Simulation summary

r²SCAN-D4//ωB97X-D3(BJ) predicts that the gas-phase dissociation SiMe3I → SiMe3 + I (remark: not checked against measurements) has a bond dissociation energy (BDE) at 0 K of 3.42 eV.
CCSD(T)//ωB97X-D3(BJ) predicts that the gas-phase dissociation AlH2Et → AlHEt + H (remark: not checked against measurements) has a bond dissociation energy (BDE) at 0 K of 3.60 eV.
ωB97M-V//ωB97X-D3(BJ) predicts that the WClBr + Cl channel of gas-phase WCl2Br dissociation (remark: not checked against measurements; a ground state's spin is unsure) has a bond dissociation energy (BDE) at 0 K of 4.45 eV.
r²SCAN-D4//ωB97X-D3(BJ) predicts that the gas-phase dissociation MoI3 → MoI2 + I (remark: not checked against measurements) has a bond dissociation energy (BDE) at 0 K of 2.66 eV.
ωB97M-V//ωB97X-D3(BJ) gives the gas-phase dissociation Cu(acac) → Cu + acac (acac: acetylacetonato) (remark: not checked against measurements) a bond dissociation energy (BDE) at 0 K of 3.41 eV.
ωB97M-V//ωB97X-D3(BJ) gives the gas-phase dissociation TiCl(NH3) → Ti(NH3) + Cl (remark: not checked against measurements; a ground state's spin is unsure) a bond dissociation energy (BDE) at 0 K of 4.74 eV.
PBE0-D3(BJ)//ωB97X-D3(BJ) gives the gas-phase dissociation Zr(MeCp)Me → ZrMe + MeCp (remark: not checked against measurements; a ground state's spin is unsure) a bond dissociation energy (BDE) at 0 K of 4.56 eV.
PBE0-D3(BJ)//ωB97X-D3(BJ) gives the CFClI + F channel of gas-phase CF2ClI dissociation (remark: not checked against measurements) a bond dissociation energy (BDE) at 0 K of 4.65 eV.
r²SCAN-D4//ωB97X-D3(BJ) predicts that the gas-phase dissociation Hdmpd → (CH3)2CCHC(CH2)2 + H (parent molecule: 2,4-dimethyl-1,3-pentadiene) (remark: not checked against measurements) has a bond dissociation energy (BDE) at 0 K of 3.51 eV.
B2GP-PLYP-D3(BJ)//ωB97X-D3(BJ) gives the gas-phase dissociation FeH(CO)2 → FeH(CO) + CO (remark: not checked against measurements; a ground state's spin is unsure; spin-contaminated) a bond dissociation energy (BDE) at 0 K of 0.36 eV.
ωB97M-V//ωB97X-D3(BJ) gives the ZrCl2(NH2) + Cl channel of gas-phase ZrCl3(NH2) dissociation (remark: not checked against measurements) a bond dissociation energy (BDE) at 0 K of 4.95 eV.
ωB97M-V//ωB97X-D3(BJ) gives the gas-phase dissociation ZrBr4 → ZrBr3 + Br (remark: not checked against measurements) a bond dissociation energy (BDE) at 0 K of 4.06 eV.
ωB97M-V//ωB97X-D3(BJ) predicts that the gas-phase dissociation HfMeCl3 → HfCl3 + CH3 (remark: not checked against measurements) has a bond dissociation energy (BDE) at 0 K of 3.41 eV.
ωB97M-V//ωB97X-D3(BJ) gives the gas-phase dissociation Ph → C6H4 (SMILES c1ccccc#1) + H (parent molecule: phenyl radical) (remark: not checked against measurements) a bond dissociation energy (BDE) at 0 K of 3.63 eV.
B2GP-PLYP-D3(BJ)//ωB97X-D3(BJ) gives the gas-phase dissociation SiHFI2 → SiHI2 + F (remark: not checked against measurements) a bond dissociation energy (BDE) at 0 K of 6.23 eV.
PBE0-D3(BJ)//ωB97X-D3(BJ) predicts that the Zn(NiPr2) + H channel of gas-phase ZnH(NiPr2) dissociation (remark: not checked against measurements) has a bond dissociation energy (BDE) at 0 K of 3.38 eV.
CCSD(T)//ωB97X-D3(BJ) predicts that the dissociation of gaseous TiF(OH) into TiF and OH (remark: not checked against measurements) has a bond dissociation energy (BDE) at 0 K of 5.45 eV.
ωB97M-V//ωB97X-D3(BJ) predicts that the gas-phase dissociation MoCl2(PMe3)2 → MoCl2(PMe3) + PMe3 (remark: not checked against measurements; a ground state's spin is unsure) has a bond dissociation energy (BDE) at 0 K of 1.49 eV.
ωB97M-V//ωB97X-D3(BJ) gives the gas-phase dissociation Te(vinyl) → Te + C2H3 (remark: not checked against measurements) a bond dissociation energy (BDE) at 0 K of 2.66 eV.
ωB97M-V//ωB97X-D3(BJ) gives the gas-phase dissociation Mo(PhEt)(CO)3 → Mo(PhEt)(CO)2 + CO (PhEt: ethylbenzene) (remark: not checked against measurements) a bond dissociation energy (BDE) at 0 K of 2.08 eV.
r²SCAN-D4//ωB97X-D3(BJ) gives the gas-phase dissociation BCl(NMe2)2 → B(NMe2)2 + Cl (remark: not checked against measurements) a bond dissociation energy (BDE) at 0 K of 5.07 eV.
r²SCAN-D4//ωB97X-D3(BJ) gives the gas-phase dissociation Pt(acac) → Pt + acac (acac: acetylacetonato) (remark: not checked against measurements; a ground state's spin is unsure) a bond dissociation energy (BDE) at 0 K of 3.11 eV.
ωB97M-V//ωB97X-D3(BJ) predicts that the gas-phase dissociation Si(OMe)3(OAc) → Si(OMe)2(OAc) + OCH3 (remark: not checked against measurements) has a bond dissociation energy (BDE) at 0 K of 4.97 eV.
CCSD(T)//ωB97X-D3(BJ) gives the gas-phase dissociation MoO2I → MoO2 + I (remark: not checked against measurements; some of this molecule's thresholds have a large triples correction) a bond dissociation energy (BDE) at 0 K of 3.24 eV.
ωB97M-V//ωB97X-D3(BJ) predicts that the gas-phase dissociation MoCl5(NHMe) → MoCl4(NHMe) + Cl (remark: not checked against measurements) has a bond dissociation energy (BDE) at 0 K of 1.00 eV.
PBE0-D3(BJ)//ωB97X-D3(BJ) predicts that the gas-phase dissociation SiF2(OtBu) → SiF(OtBu) + F (remark: not checked against measurements) has a bond dissociation energy (BDE) at 0 K of 4.54 eV.
r²SCAN-D4//ωB97X-D3(BJ) gives the gas-phase dissociation AlMe2(acac) → AlMe(acac) + CH3 (acac: acetylacetonato) (remark: not checked against measurements) a bond dissociation energy (BDE) at 0 K of 3.48 eV.
CCSD(T)//ωB97X-D3(BJ) predicts that the gas-phase dissociation [CuCl]2 → CuCl + CuCl (remark: not checked against measurements) has a bond dissociation energy (BDE) at 0 K of 2.34 eV.
PBE0-D3(BJ)//ωB97X-D3(BJ) gives the gas-phase dissociation TiF3(OH) → TiF3 + OH (remark: not checked against measurements) a bond dissociation energy (BDE) at 0 K of 4.45 eV.
ωB97M-V//ωB97X-D3(BJ) predicts that the gas-phase dissociation AuMe3 → AuMe2 + CH3 (remark: not checked against measurements) has a bond dissociation energy (BDE) at 0 K of 1.75 eV.
ωB97M-V//ωB97X-D3(BJ) predicts that the gas-phase dissociation GeMe(OMe) → GeMe + OCH3 (remark: not checked against measurements) has a bond dissociation energy (BDE) at 0 K of 3.81 eV.
r²SCAN-D4//ωB97X-D3(BJ) predicts that the gas-phase dissociation AlF3(NHMe2) → AlF3 + HNMe2 (remark: not checked against measurements) has a bond dissociation energy (BDE) at 0 K of 1.96 eV.